crystal & symmetry & system & method & remark & relaxation volume ΔV_rel of the -2 charge state, Fermi energy at the valence band edge [Å3] & defect relaxation volume in charge state -2 at EF = E_CBM [Å3] & formation energy shift per percent of tensile biaxial (001) strain, q = -2, at EF = EV [meV/%] & lowest slope of formation energy vs. tensile strain among defect orientations, uniaxial stress along [100], charge -2, Fermi level at the valence band maximum [meV/%] & max. dE_f/dε over orientations (uniaxial stress ∥ [100], tensile ε > 0, q = -2, EF = E_VBM) [meV/%] \\
\hline
tetragonal ZrSiO4 & I41/amd, #141 & Y_Zr-N_O pair, global-minimum configuration found for each charge state & DFT (r2SCAN) & the pair may not be bound; not checked against measurements & 12.5 & 3.6 & -185 & -92 & -86 \\